With PBE+D3(BJ), we obtain for a neutral Se vacancy in Cd2SSe [P3m1] (36-atom cell, from the pure elements) (remark: doubtful: it includes the strain energy of another functional's geometry) a ΔEf of 2.6 eV.

Calculations on a neutral Ag-site vacancy (site 2 of 2) in ordered AgAl0.5Ga0.5Te2 [I-4] (32-atom cell, from the pure elements) with r2SCAN yield a ΔEf of 0.8 eV.

Calculations on a neutral Ge-on-Si antisite defect (site 3 of 13) in GeSi13 [Cm] (42-atom cell, Si-rich) with PBEsol yield a ΔEf of 0.0 eV.

Calculations on a neutral Se-on-W antisite defect in WSe2 [P6_3/mmc] (under -1.2% of biaxial strain in the (0001) plane, 24-atom cell, W-rich) with LDA (remark: doubtful: it includes the strain energy of another functional's geometry) yield a ΔEf of 5.9 eV.

Calculations on a neutral Ga-site vacancy (site 1 of 2) in ordered Ga0.75Al0.25As [Amm2] (32-atom cell, from the pure elements) with PBEsol (remark: doubtful) yield a ΔEf of 3.4 eV.

Calculations on neutral Li at an interstitial site in Ge2Si3C3Sn2 [P3m1] (30-atom cell, from the pure elements) with r2SCAN+rVV10 (remark: doubtful: it includes the strain energy of another functional's geometry) yield a ΔEf of 0.8 eV.

With revTPSS, we obtain for a neutral N self-interstitial in ScInGaN3 [P3m1] (24-atom cell, from the pure elements) (remark: doubtful: it includes the strain energy of another functional's geometry) a ΔEf of 3.7 eV.

With r2SCAN, we obtain for a neutral Ge-on-Si antisite defect (site 1 of 3) in ordered Ge0.625Si0.375 [P3m1] (32-atom cell, Ge-rich) (remark: doubtful: it includes the strain energy of another functional's geometry) a ΔEf of 0.0 eV.

Calculations on a neutral Ga-site vacancy in GaAs [I-4m2] (under -2% of biaxial strain in the (001) plane, 32-atom cell, As-rich) with PBE (remark: doubtful) yield a ΔEf of 2.4 eV.

Calculations on a neutral Al-on-Ru antisite defect in RuCu2Al6 [P-3m1] (36-atom cell, from the pure elements) with PBEsol yield a ΔEf of 1.1 eV.

Calculations on a neutral Si-on-Ge antisite defect (site 2 of 2) in ordered Si0.5Ge2.5N4 [I-4] (28-atom cell, from the pure elements) with PBE+D3 (remark: doubtful: it includes the strain energy of another functional's geometry) yield a ΔEf of -2.8 eV.

Calculations on a neutral Mo-on-Nb antisite defect (site 1 of 2) in Nb2MoReS8 [Pmm2] (24-atom cell, from the pure elements) with PBE+D3(BJ) yield a ΔEf of 0.4 eV.

Calculations on a neutral P-on-Al antisite defect (next to 1 As and 3 P) in Ga2AlPAs2 [Pm] (24-atom cell, from the pure elements) with LDA (remark: doubtful: it includes the strain energy of another functional's geometry) yield a ΔEf of 2.7 eV.

With PBEsol, we obtain for a neutral Al-on-P antisite defect in zinc blende AlP (32-atom cell, P-rich) (remark: doubtful: it includes the strain energy of another functional's geometry) a ΔEf of 5.6 eV.

Calculations on a neutral K-site vacancy in antifluorite K2O (48-atom cell, K-rich) with PBEsol yield a ΔEf of 1.7 eV.

With PBE+D3(BJ), we obtain for a neutral Cl-site vacancy (site 2 of 3) in Cs6Cl5Br [Cmmm] (24-atom cell, from the pure elements) (remark: doubtful: it includes the strain energy of another functional's geometry) a ΔEf of 4.7 eV.

With SevenNet-l3i5 (machine-learned potential), we obtain for a neutral O-site vacancy (next to 3 Ga and 1 Mg) in inverse spinel MgGa2O4 [Imma] (28-atom cell, from the pure elements) a ΔEf of 5.1 eV.

With SCAN, we obtain for a neutral Si-site vacancy (site 3 of 3) in ordered Ge0.375Si0.625 [Cmm2] (32-atom cell, Ge-rich) (remark: doubtful: it includes the strain energy of another functional's geometry) a ΔEf of 3.6 eV.

Calculations on a neutral Sb-site vacancy in tetragonal double perovskite Sr2GaSbO6 (40-atom cell, from the pure elements) with r2SCAN+rVV10 yield a ΔEf of 13.3 eV.

With LDA, we obtain for a neutral Mo-site vacancy (next to 3 S and 3 Se) in ordered Mo0.5W0.5S1.5Se0.5 [P3m1] (36-atom cell, from the pure elements) (remark: doubtful: it includes the strain energy of another functional's geometry) a ΔEf of 5.9 eV.

Calculations on a neutral Se vacancy in Mo2SeTe3 [P3m1] (24-atom cell, from the pure elements) with rev-vdW-DF2 yield a ΔEf of 3.4 eV.

Calculations on a neutral Li-site vacancy (site 2 of 2) in hexagonal LiO [P6_3/mmc] (32-atom cell, O-rich) with PBEsol+D3(BJ) yield a ΔEf of 0.4 eV.

With PBE, we obtain for a neutral As vacancy in SrNi2As2 [I4/mmm] (25-atom cell, from the pure elements) a ΔEf of 1.8 eV.

With SevenNet-0 (machine-learned potential), we obtain for a neutral S-on-Sb antisite defect in costibite CoSbS [Pmn2_1] (24-atom cell, from the pure elements) a ΔEf of 0.1 eV.

With PET-OMat-S (machine-learned potential), we obtain for a neutral Ru-on-Pt antisite defect in Ru2Pt [Immm] (27-atom cell, Pt-rich) a ΔEf of 0.2 eV.

Calculations on a neutral S vacancy (site 3 of 3) in Zn4S3Se [P3m1] (32-atom cell, from the pure elements) with MACE-MPA-0 (machine-learned potential) yield a ΔEf of 3.9 eV.

With r2SCAN, we obtain for a neutral Ru-on-Al antisite defect in RuAl2 [I4/mmm] (under -0.5% of biaxial strain in the (001) plane, 27-atom cell, Ru-rich) (remark: doubtful: it includes the strain energy of another functional's geometry) a ΔEf of 0.7 eV.

With PET-OMAD-S (machine-learned potential), we obtain for a neutral Cl-site vacancy in KCdCl3 [Pm-3m] (40-atom cell, from the pure elements) a ΔEf of 2.0 eV.

With PBE, we obtain for a neutral Se vacancy in a sheet of TaSn2S5Se (36-atom cell, from the pure elements) (remark: doubtful: it includes the strain energy of another functional's geometry) a ΔEf of 0.7 eV.

With SevenNet-0 (machine-learned potential), we obtain for a neutral Ga self-interstitial in ordered Ga0.5Al0.5N [P3m1] (32-atom cell, from the pure elements) a ΔEf of 7.5 eV.

Calculations on a neutral H interstitial in InAlAsSb [R3m] (28-atom cell, from the pure elements) with PET-MAD-S 1.6 (machine-learned potential) yield a ΔEf of 0.6 eV.

Calculations on a neutral Rb self-interstitial in rock salt RbCl (32-atom cell, Rb-rich) with PET-OMat-S (machine-learned potential) yield a ΔEf of 1.5 eV.